DFT results

crystal  symmetry  case  theory  remark  result
MoCl5 adsorbed on CH3-terminated Si(111), with one CH3 on each top Si atom  -  coverage 0.87 per nm², intact  RPBE-D3//r²SCAN+rVV10  not checked against measurements; the gap nearly closes, so it's sensitive to the cell and method  adsorption energy (negative if bound) -0.82 eV
amorphous SiO2 with 4.1 OH per nm²  -  band of the O-H stretch of hydrogen-bonded OH bonded to Si (2 modes per cell) at the reacting site after the step O-H* + Si(nPr)(OMe)3 → O-Si(nPr)(OMe)2* + MeOH, 1.5 nm² cell  DFT (PBEsol)  one small patch, and a learned potential made the glass; the product may have lower forms  mean length of the stretching bonds 0.998 Å
SiO2 on the Si3N4 substrate in model 2  -  N atom (bonded to 3 Si at 1.73 to 1.77 Å; 3.2 Å from the defect's centre; 5.2 Å into the amorphous Si3N4 from the interface) at a Si dangling bond (backed by three N) (charge -1; 5.4 Å into the amorphous Si3N4 from the interface) in a stack  PBEsol ΔSCF on HSE06 geometries  atoms' shifts narrowly missed their lab check; one small model of the interface; the defect has rebonded away from its first site  core-level N 1s binding-energy shift (relative to the mean line inside the amorphous Si3N4 without the defect) 0.17 eV; initial-state part of the N 1s shift (relative to the mean line inside the amorphous Si3N4 without the defect) 0.24 eV; final-state (screening) part of the N 1s shift (relative to the mean line inside the amorphous Si3N4 without the defect) -0.07 eV
MoSi2  I4/mmm  freestanding 0.95-nm-diameter nanowire oriented along the [110] direction, 24 atoms per repeat, as Mo8Si16  RPBE on rescaled r²SCAN geometries  not checked against measurements; partly reconstructed from the ideal cut  excess energy over the bulk crystal (0 K) 0.746 eV/atom; excess energy per nominal surface area (0 K) 2.09 J/m²
the gas-phase reaction MoCl5 + Si(OH)(NH2)3 → Mo(OSi(NH2)3)Cl4 + HCl  -  second reactant: a molecular model of a silanol on nitride; surface modeled: silicon nitride  transition-state theory with Eckart tunneling on r²SCAN-D4//ωB97X-D3(BJ)  not checked against measurements; overstated, as the saddle lies below the reactants  log10 of the rate constant in cm³ molecule⁻¹ s⁻¹ (100 °C, high-pressure limit) -12.5; log10 of the rate constant in cm³ molecule⁻¹ s⁻¹ (200 °C, high-pressure limit) -13.2; log10 of the rate constant in cm³ molecule⁻¹ s⁻¹ (300 °C, high-pressure limit) -13.6; log10 of the rate constant in cm³ molecule⁻¹ s⁻¹ (400 °C, high-pressure limit) -13.9
complexation of aqueous [Zr(OH)4(H2O)2] by HF to form [ZrF(OH)3(H2O)2] with loss of H2O  -  -  r²SCAN-D4/SMD//B3LYP-D4 with 12 explicit outer waters  not checked against measurements, and ωB97M-V/SMD's mean absolute error on binding constants is 1.8 log units  log10 of the equilibrium constant at 25 °C 5.0
amorphous-phase Al2SiO5  -  one Ar atom  rev-vdW-DF2 on r²SCAN+rVV10 geometries  not checked against measurements; a learned potential made the glass; in some cells counted from a lower form of the glass  solution energy at the lowest site (from the free gas, negative if bound, median over 5 cells) 0.40 eV
clean RuAl(110) slab  -  surface Ru atom (bonded to H, 6 Al and 4 Ru, and to 2 C of the adsorbate; 0.2 Å above the adsorbate-free surface's top heavy atom) beside reacted ZnEt2 (split into C2H5Zn (on Ru) and C2H5 (on Ru)), coverage 1.00 per nm²  r²SCAN+rVV10  other products may be lower  bond length Ru-H 1.83 Å; shortest bond length Ru-Al 2.57 Å; longest bond length Ru-Al 2.75 Å; shortest bond length Ru-Ru 2.89 Å; longest bond length Ru-Ru 3.17 Å; shortest bond length Ru-C (to the adsorbate) 2.21 Å
reaction of [Zr(OH)4(H2O)2] with C2F3O2⁻ and H⁺ in water to give [Zr(C2F3O2)(OH)3(H2O)2] and H2O  -  ligand, in any protonation state: trifluoroacetate  ωB97M-V/SMD//B3LYP-D4 with 12 explicit outer waters plus a DLPNO-CCSD(T) correction found without them  not checked against measurements, and ωB97M-V/SMD's mean absolute error on binding constants is 1.8 log units  log10 of the equilibrium constant at 25 °C 7.7
CoSi2  Fm-3m  In_Co  r2SCAN meta-GGA  not checked against measurements  formation energy relative to that of In's most stable site (extreme Co-rich limit, where a native defect costs no energy) 1.52 eV; formation energy relative to that of In's most stable site (extreme Si-rich limit, where a native defect costs no energy) 0.12 eV; formation energy relative to that of In's most stable site (chemical potentials midway between their two extremes) 0.82 eV
gas-phase dissociative ionization e⁻ + VMe4 → VMe3⁺ (rearranged) + CH3 + 2 e⁻  -  -  ωB97M-V//ωB97X-D3(BJ)  not checked against measurements; unsure, as CCSD(T) disagrees  thermochemical threshold energy at 0 K 8.65 eV
B-doped wurtzite AlN with B on 4.17% of cation sites  -  (0001) film at -2% biaxial strain, one quasi-random Al46B2N48 cell  r2SCAN meta-GGA  not checked against measurements  longitudinal sound speed along c at open circuit 11.69 km/s
2×1-reconstructed Ge(100) with SH and H sharing each dimer and no alternation of the SH side along the row  -  reaction S-H* + MoO2Cl2 → S-MoO2Cl* + HCl (first ligand exchange), 1.28 nm² cell  transition-state theory on RPBE//r²SCAN+rVV10  r2SCAN+rVV10 missed its lab check on barriers  log10 of the rate of crossing the barrier in s⁻¹ (from the gas at 1 Torr, per free site, 100 °C) -15.6; log10 of the rate of crossing the barrier in s⁻¹ (from the gas at 1 Torr, per free site, 200 °C) -12.4; log10 of the rate of crossing the barrier in s⁻¹ (from the gas at 1 Torr, per free site, 300 °C) -10.3; log10 of the rate of crossing the barrier in s⁻¹ (from the gas at 1 Torr, per free site, 400 °C) -8.7
4H-SiC (space group P6₃mc) with 1.56% of the C atoms replaced by Sb (7.6×10²⁰ cm⁻³)  -  periodic array of neutral dopants, site beside 4 Si (hexagonal), at the undoped r2SCAN lattice, site symmetry 3m  r2SCAN meta-GGA  not checked against measurements; another form is close in energy, and other methods may prefer it  change from spin-orbit coupling in the Fermi level's depth in the band (undoped host with as many electrons in rigid bands) 0.000 eV
[Ru(H2PO4)2(H2O)4]⁺(aq)  -  octahedral, doublet, ligand bound by 2 phosphoryl O, protonated at phosphoryl O ×4; ligand, in any protonation state: phosphate  B3LYP-D4/C-PCM with no outer waters  -  shortest bond length from Ru to the ligand's phosphoryl O 1.996 Å; longest bond length from Ru to the ligand's phosphoryl O 2.022 Å; shortest bond length from Ru to water 2.065 Å; longest bond length from Ru to water 2.096 Å
antipolar orthorhombic (Pbca) ZrO2 with Sm on 6.25% of the cation sites and compensating vacancies on 1.56% of the O sites  -  stress-free, one quasi-random Zr30Sm2O63 cell  r2SCAN meta-GGA  not checked against measurements  energy relative to the polar Pca21 phase -4.2 meV per formula unit
two-atom system of uncharged Ne and In in free space  -  lowest electronic state found, relative to the separate atoms  scalar-relativistic MP2  not checked against measurements  interaction energy (0.2 Å apart) 9002.8 eV; interaction energy (0.25 Å apart) 5537.5 eV; interaction energy (0.3 Å apart) 3638.8 eV; interaction energy (0.35 Å apart) 2532.9 eV; interaction energy (0.4 Å apart) 1825.4 eV; interaction energy (0.45 Å apart) 1327.1 eV
the reaction CH3CH2I* → CH2CH2I* + H* on W(110)  -  -  RPBE//rev-vdW-DF2  not checked against measurements  reaction energy (each species adsorbed separately) -0.17 eV
the reaction Ir(acac)(CO)2(g) + 2 AlCl3(g) + 2 H2(g) → IrAl(s) + Al(acac)Cl2(g) + 2 CO(g) + 4 HCl(g)  -  acac: acetylacetonate  ωB97M(2) with measured sublimation enthalpies and rev-vdW-DF2's formation energy of the solid  the same calculation in ωB97M-V missed its lab check  reaction enthalpy at 298 K 1.13 eV
gas-phase reaction CoCp(CO) + Si(NH2)4 → CoH(NHSi(NH2)3)Cp(CO)  -  second reactant: a molecular model of an amino group; surface modeled: silicon nitride  r²SCAN-D4//ωB97X-D3(BJ)  not checked against measurements  activation enthalpy at 298 K (from separated reactants, triplet path) 96.8 kJ/mol
a-Si3N4 with an areal density of 4.3 per nm² for NH2 and 4.3 per nm² for NH  -  reaction NH2* + Si(nBu)(OH)3 → C4H11O3Si* + NH3 (Si(nBu)(OH)3 = butyltrihydroxysilane), 1.16 nm² cell  HSE06-D3(BJ)//r²SCAN+rVV10  r2SCAN+rVV10 missed its lab check on barriers; its edge-sharing tetrahedra may be unusually reactive; one patch of a glass that a learned potential made; the slab has a lower form  activation barrier (from the adsorbed state) 1.19 eV; transition-state energy (relative to the separated reactants) -0.35 eV
gas-phase ion-pair formation e⁻ + BMe2(OH) → BMe2⁺ + OH⁻ + e⁻  -  -  r²SCAN-D4//ωB97X-D3(BJ)  not checked against measurements  thermochemical threshold energy at 0 K 10.61 eV
(100) surface of LiF  -  top Li atom (originally bonded to 5 F) carrying 1 HCOO (the surface has 1 F fewer), 1.18 nm² cell  r²SCAN+rVV10  -  Bader charge of the Li atom 0.91 e; total Bader charge of the ligands -0.91 e; outward displacement of the Li atom -0.01 Å; length of the Li atom's shortest bond to the surface 1.91 Å; number of the Li atom's remaining bonds to the surface 4
clean (0001) face of Al2O3 in the alpha phase  -  C atom (bonded to 3 H and C; C-C 1.52 Å; one of 3 alike) of intact adsorbed W(NtBu)2(NMe2)2, coverage 0.73 per nm²  HSE06 ΔSCF on r²SCAN+rVV10 geometries  its lab check passed, but had no case like this  core-level C 1s binding energy (from the vacuum level of the adsorbate-free surface, calibrated to one measured line) 290.19 eV